Calculated properties

Within one-shot HSE06 on r²SCAN+rVV10 orbitals and geometries, a freestanding (-101)-oriented monoclinic HfO₂ (P21/c) thin film with a thickness of 8 cation layers (after replacement of 3 O with 3 NH per 35 Å² on each of the two surfaces) (remark: not checked against measurements; sensitive to the arrangement of H) is found to have a Δ(E_vac − E_VBM) relative to the bare film (bulk VBM, mean of the two faces) of -1.61 eV.